DFT results

Crystal; Space group; Theory; ΔH_f [eV/atom]
Cd₂Mn₃O₈; #12; r2SCAN meta-GGA; -1.85